| Compound | Space group | Functional | Mass per unit volume [g cm⁻³] | Energy relative to competing phases [meV per atom] |
|---|---|---|---|---|
| AgFeO(SeO3) | P1 | r²SCAN+U+rVV10 | 5.66 | 84 |